formula & symmetry & system & method & remark & substitution energy E$_{sub}$ [eV] \\
\hline
Ni$_{9}$Pt$_{2}$Fe & P4/mmm, no. 123 & $\mathrm{Ga_{Pt}}$, 1 of 8 replaced & r2SCAN & - & -0.6 \\
In5NAs4 & Imm2 & Hg substituting for In (next to 2 N), 1 in 15 & r2SCAN+rVV10 & doubtful: it includes the strain energy of another functional's geometry & 1.5 \\